Simulation summary

Crystal; Symmetry; Case; Method; Remark; Result
O in place of N in the a-SiO2 stack between TaN(001) electrodes, with an added 4.0 O/nm²; -; at a depth of 3.5 Å into the electrode from interface 2, bonded to 6 Ta, 8.0×10¹³ cm⁻²; DFT-r2SCAN; "one site in one model; the defect moves or rebonds away from this site"; "distance from the O atom to its nearest bonded neighbour, Ta 1.95 Å; charge state of the O atom by Bader charge partitioning -1.31 e"
monoclinic ZrO2; P21/c; La on Zr's site next to interstitial H, charge 0, C1 symmetry, local vibrational mode: the 2nd highest of 2, a bend or wag of H across its bond to O; HSE06 at r2SCAN's lattice; the structure may be metastable in r2SCAN; mode frequency (harmonic) 1087 1/cm
rutile TiO2 with 1 La for Ti and 1 Sb for Ti in 8 formula units; -; lowest arrangement found, stress-free, space group C2, the ideal rutile cell's axes a ≤ b, single domain at 0 K and fixed strain; r2SCAN+rVV10 with PBEsol's Born charges and ε∞; "this method missed its lab check; the rutile cell is partly reconstructed; functionals give different forms of the rutile cell; the cell is polar, so this may be a frozen ferroelectric's response; undoped rutile TiO2 comes out much too soft"; "ΔD/(ε_0 ΔE) along c between E = ±1 MV/cm 51.5; polarization change ΔP along c under an applied field of 1 MV/cm 4.47 μC cm⁻²; stored energy density at 1 MV/cm along the c axis 2.23 J/cm³"
niobium phosphide; I4_1md, No. 109; substrate-free layer, 1.09 nm thick, parallel to the (112) plane, Nb-terminated upper face, dissimilar lower face, 10 atomic layers, I ∥ [1-10] at 300 K; PBEsol on rescaled r2SCAN geometries; "not checked against measurements; functionals differ widely on its moments"; "ballistic conductance divided by width (G_b/W) 3.69 G₀/nm; conductance per unit cross-section in the ballistic limit 0.264 ×10¹⁵ S/m²; bulk-normalized ballistic conductance per area 3.66; ratio of electrical conductivity to that of the bulk for a common constant relaxation time 1.78"
gas-phase dissociation TeCl(NHMe)⁻ → TeCl + NHMe⁻; -; -; ωB97M-V//ωB97X-D3(BJ); not checked against measurements; D(0 K) 3.21 eV
interstitial N in the stack Ru(0001)/amorphous SiO2/Ru(0001), with 1.1 additional O/nm²; -; interface 1, 1.0 Å from the electrode's surface plane, 10.5×10¹³ /cm²; DFT-r2SCAN; one site in one model; "Bader electron transfer from the defect to the electrode -0.91; distance from the N atom to its nearest bonded neighbour, Ru 1.9 Å; charge state of the N atom by Bader charge partitioning -0.92 e"
aqueous half-reaction [CeF2(H2O)6]²⁺ + e⁻ ⇌ [CeF2(H2O)6]⁺; -; -; PBE0-D3(BJ)/SMD//B3LYP-D4 with 12 explicit outer waters; the method's mean absolute error on like measurements is 0.19 V; standard reduction potential vs. SHE 1.82 V
reaction MoCp(CO)(NO)* → Mo(CO)(NO)* + (Cp)* on Mo(321); -; -; harmonic transition-state theory on RPBE//rev-vdW-DF2; "the barrier may be too low, as DFT didn't follow the whole path; the saddle is mainly another motion than the bond's breaking"; "log10 k_f(200 °C) in s⁻¹ 11.2; log10 k_f(300 °C) in s⁻¹ 11.5; log10 k_f(400 °C) in s⁻¹ 11.7; log10(k_rev/s⁻¹) at 300 °C, per site at unit coverages 2.8"
interstitial Al in borosilicate glass at 4 B : 15 Si; -; charge +2, Fermi level at the gap centre, ⟨lowest-energy site⟩ averaged over the simulation cells; HSE06 on r2SCAN geometries; "not checked against measurements; the glass is a bond-switching model"; solution energy (atomic Al reference) -0.58 eV
Mo5Si3; I4/mcm; interstitial Si; DFT-PBEsol; the same calculation in r2SCAN missed its lab check on diffusion in compounds; "E_m in the basal plane 1.34 eV; activation enthalpy of diffusion perpendicular to c, ΔH_f + ΔH_m, at stoichiometry and 300 °C 6.08 eV; E_m along c 0.21 eV; defect formation energy plus migration barrier along the c axis, stoichiometric crystal at 300 °C 4.95 eV"
Nb on Mo's site beside N on S's site in free-standing monolayer 2H-MoS2; -; -; rev-vdW-DF2; not checked against measurements; association energy (neutral defects, positive means attraction) 0.47 eV
TiO2 (rutile phase, 8-f.u. supercell, 2 Ti replaced with Sn); -; one quasi-random supercell, fully relaxed lattice, P1 symmetry, parent rutile axes a ≤ b; DFT-PBEsol; not checked against measurements; "unit cell parameter a 4.644 Å; cell length b 4.647 Å; lattice parameter c 3.011 Å; unit-cell volume per formula unit (V/Z) 32.49 Å³"